When fcc In is calculated with rSCAN, the density of states within about 0.2 eV of the Fermi level is 0.434 states/eV per atom and the mean Fermi velocity is 15.14 10⁵ m/s.

When NaNiTe2 (C2/c) is calculated with WC, the density of states within about 0.2 eV of the Fermi level is 0.719 states/eV per atom, the spin polarisation near the Fermi level is -18.60 % and the largest spin moment on one atom is 0.246 μB.

We ran DFT-LDA on Fe7Ni (Im-3m) and found that its density of states within about 0.2 eV of the Fermi level is 1.157 states/eV per atom, its spin polarisation near the Fermi level is -13.28 % and its largest spin moment on one atom is 2.431 μB.

We ran vdW-DF-cx on an atomically thin sheet of WZrS4 and found that its density of states within about 0.2 eV of the Fermi level is 0.572 states/eV per atom.

We ran GGA-PBEsol on Fe4Co (R-3m) (biaxially strained by -1.2% in the (0001) plane) (remark: doubtful) and found that its density of states within about 0.2 eV of the Fermi level is 1.603 states/eV per atom, its energy relative to the unstrained cell is 6.848 meV/atom and its mean in-plane stress, positive in tension is -9.432 GPa.

When La2FeAlO6 (R-3) (-4.5% uniaxial strain along [0001], other dimensions held) is calculated with GGA-PBEsol (remark: doubtful), the density of states within about 0.2 eV of the Fermi level is 0.473 states/eV per atom, the spin polarisation near the Fermi level is -99.99 %, the largest spin moment on one atom is 0.869 μB and the energy relative to the unstrained cell is 27.46 meV/atom.

When FeCoPdNi (Pmmm) is calculated with RPBE, the density of states within about 0.2 eV of the Fermi level is 0.801 states/eV per atom, the spin polarisation near the Fermi level is -62.66 % and the largest spin moment on one atom is 3.043 μB.

We ran WC on Sr2ScVO6 (P4/mmm) and found that its density of states within about 0.2 eV of the Fermi level is 0.113 states/eV per atom.

We ran GGA-PBE on PtSn4-type IrSn4 (biaxially strained by +1.5% in the (001) plane) and found that its density of states within about 0.2 eV of the Fermi level is 0.377 states/eV per atom.

We ran GGA-PBEsol on Ba2PdWO6 (Fm-3m) and found that its density of states within about 0.2 eV of the Fermi level is 0.310 states/eV per atom, its elastic constant C11 is 140.3 GPa, its elastic constant C12 is 145.9 GPa, its elastic constant C44 is 51.54 GPa, its shear modulus (Hill average) is 17.10 GPa and its Young's modulus (Hill average) is 49.43 GPa.

When ScTaFeCo (P4mm) is calculated with GGA-PBE, the density of states within about 0.2 eV of the Fermi level is 0.603 states/eV per atom, the mean Fermi velocity is 2.938 10⁵ m/s, the spin polarisation near the Fermi level is 59.20 % and the largest spin moment on one atom is 0.811 μB.

We ran GGA-PBEsol on InGaNSb (R3m) (+0.8% biaxial strain in the (10-10) plane) and found that its density of states within about 0.2 eV of the Fermi level is 0.240 states/eV per atom and its mean in-plane stress, positive in tension is 0.772 GPa.